Crystal; Space group; observed; Functional; Enthalpy of formation [eV/atom]
Be2(BO3)(OH); Pbca; -; PBEsol; -2.4
alpha-vanadia; -; formation enthalpy = -373 kcal/mol (298 K); HSEsol; -2.4
strontium acetylide-I; -; formation enthalpy = -0.26 eV/atom (298 K); MACE-MPA-0 (a learned potential that was trained on PBE), at its own relaxed structure and not DFT's; 0.0
calcium metagermanate perovskite; Pnma, no. 62; CaGeO3 (triclinic, P-1): formation enthalpy = -1285.3 kJ/mol (298 K); r2SCAN+rVV10; -2.6